Computed values

Co1 Ta5 (Cmmm) / AM05 / net magnetization 0.09 μB/atom
La6MnZnN2 (I4/mmm), -2.4% biaxial strain in the (110) plane / HSE06 / net magnetization 0.22 μB/atom
MgMn3SeTe3 (C2) / WC / net magnetization 0.00 μB/atom
Co5 W1 (P$\bar{6}$2m), at the lattice parameters of CuCo$_{5}$ / AM05 / net magnetization 0.53 μB/atom